Calculated properties

According to B2GP-PLYP-D3(BJ)//ωB97X-D3(BJ), the gas-phase ion-pair formation e⁻ + PtMe2 → PtMe⁻ + CH3⁺ + e⁻ (remark: not checked against measurements) has a thermodynamic threshold (T = 0 K) of 10.96 eV.
According to DFT-r2SCAN, a Zn atom (bonded to 5 O; 2.45 Å from the defect) at interstitial H (charge +1; as a hydroxyl; nearest metals Ga at 2.3 Å, Zn at 2.5 Å, Ga at 2.5 Å, Ga at 2.5 Å and Zn at 2.8 Å) in a-In–Ga–Zn–O with cation ratio In:Ga:Zn = 1:4:1 (remark: such values missed their lab check; a learned potential made the glass) has a ⁶⁷Zn quadrupole coupling constant (C_Q) of 9.1 MHz and an EFG asymmetry parameter η of 0.27.
At the DFT-r2SCAN level, B on Ga's site at the intrinsic stacking fault on (111) in GaN [F-43m] (charge 0) (remark: not checked against measurements) shows a ΔE<sub>seg</sub> (site adjacent to the fault plane, nearest position, negative = segregation favored) of 0.009 eV, a segregation energy at the lowest-energy site near the fault (negative = bound) of -0.003 eV and a Δγ per 1% of sites (dilute random solution estimate) of 1.0 mJ/m².
At the r²SCAN+rVV10 level, the band of the bend of OH bonded to two Zr (the highest in wavenumber of 4 such; one mode per cell) at the reacting site after the step O-H* + MoO2Cl2 → O-MoO2Cl* + HCl on hydroxylated monoclinic ZrO2(-111), with 4.5 bridging OH per nm² (1.3 nm² cell) (remark: not checked against measurements; the product may have lower forms) shows an infrared intensity per cell for polarization perpendicular to the surface of 0.0 km/mol.
At the r²SCAN+SOC level, jacutingaite (HgPt<sub>2</sub>Se<sub>3</sub>) (r2SCAN structure) shows an areal ballistic conductance for transport normal to the (0001) plane of 0.0725 ×10¹⁵ S/m², an areal ballistic conductance for transport normal to the (10-10) plane of 0.0961 ×10¹⁵ S/m², an areal ballistic conductance for transport normal to the (11-20) plane of 0.0966 ×10¹⁵ S/m² and an areal ballistic conductance for transport normal to the (10-11) plane of 0.0825 ×10¹⁵ S/m².
According to r²SCAN+rVV10//rev-vdW-DF2, the reaction SiBr3I* → SiBr3* + I* on Si-terminated C54-TiSi2(111) (remark: not checked against measurements) has a ΔE<sub>rxn</sub> (species adsorbed separately) of -1.18 eV.
According to r²SCAN+rVV10, the reaction HfCl4 → HfCl3* + Cl* at a full inhibitor layer of acetylacetone (enol) (bound by Hacac → C5H7O2* + ½ H2; 2.7 per nm²) on bare (111) face of copper (1.48 nm² cell) (remark: not checked against measurements; the inhibitors move aside, over an unknown barrier) has a ΔE‡ relative to the separated reactants of -1.98 eV, an E<sub>TS</sub> − E<sub>IS</sub>, with the adsorbed state as initial state (IS) of 0.17 eV, an E<sub>TS</sub>(inhibited) − E<sub>TS</sub>(uninhibited), each at its best site of -0.87 eV and a reaction energy from the separated reactants to the adsorbed products of -2.76 eV.
According to r²SCAN ΔSCF, an In atom (neighbours O at 2.05, 2.12, 2.16, 2.18 and 2.23 Å; nearest metal Ga at 2.99 Å) in amorphous InGaO_x (In/Ga = 3/1) (defect-free, quenched sample 1) (remark: not checked against measurements; a learned potential made the glass) has an In 3d chemical shift in binding energy, referenced to the average of all In sites in the defect-free film of 0.16 eV.